At the PBEsol level, the (10-10) surface of RhCo (P63/mmc) (6.8 Å film) shows a magnetic moment of 1.17 Bohr magnetons per atom. At the r2SCAN level, the (100) facet of Co2ThAs2 (P4/nmm) (6.2 Å thick) shows a magnetic moment of 0.29 Bohr magnetons per atom. At the PBE level, the (100) facet of TiBrCl (P4/nmm) (4.6 Å thick) shows a magnetic moment of 0.67 Bohr magnetons per atom. According to r2SCAN, the (001) surface of Ir2Co3 (Immm) (6.5 Å film) has a magnetic moment of 1.60 Bohr magnetons per atom.